{"formula": "rhombohedral Zr₂CN(112̄0) surface", "sg": "R3̄m, no. 166", "case": "8.2 Å film", "xc": "r2SCAN", "remark": "doubtful: it includes the strain energy of another functional's geometry", "surface energy [J m⁻²]": 3.12}